DFT results

crystal, space group, system, theory, remark, result
Ge, Fd-3m, "ordered alloy with In on 1 of 16 Ge sites, neutral Ge15In cell of symmetry F-43m, in tension along [111], other stresses relaxed", r²SCAN, -, true tensile stress at 1% strain 1.07 GPa; true tensile stress at 2.5% strain 2.77 GPa; true tensile stress at 5% strain 5.39 GPa; true tensile stress at 7.5% strain 7.83 GPa; true tensile stress at 10% strain 9.91 GPa; true tensile stress at 12.5% strain 11.6 GPa
monoclinic ZrO₂(-111) hydroxylated to 4.5 bridged OH groups/nm², -, "surface Zr atom (bonded to 6 O, and to S of the adsorbate; 1.6 Å below the adsorbate-free surface's top heavy atom) beside intact adsorbed MeSH, θ = 0.75 nm⁻²", r2SCAN ΔSCF on r2SCAN+rVV10 geometries, "its lab check passed, but had no case like this; its calibration, in a metal, may not carry over; at best metastable, as a reacted form is lower; less sure for a transition metal in a compound", BE(Zr 3d5/2) relative to E_vac of the surface prior to adsorption (single-line experimental calibration) 185.83 eV